{"compound": "amorphous HfO2 film surface with an areal OH density of 6.7/nm²", "system": "reaction O-[C3H9Si]* + HfI4 → O-HfI3* + [C3H9Si]I at a full inhibitor layer of (dimethylamino)trimethylsilane (bound by SiMe3(NMe2) + H* → SiC3H9* + C2H7N; 2.5 per nm²), A = 1.19 nm² per cell", "method": "r2SCAN+rVV10", "remark": "not checked against measurements; one patch of a glass that a learned potential made", "transition-state energy (relative to the separated reactants) [eV]": 1.21, "activation barrier (from the adsorbed state) [eV]": 2.15, "reaction energy (from the separated reactants to the adsorbed products) [eV]": -0.61, "reaction energy (from the separated reactants to the separated products) [eV]": -1.26}